Computed values

Compound & Space group & Functional & Remark & Energy relative to the pyrite structure [meV/atom] \\
\hline
NiSe$_{2}$ & P6$_{3}$/mmc & optB86b-vdW & doubtful: it includes the strain energy of another functional's geometry & 140.1 \\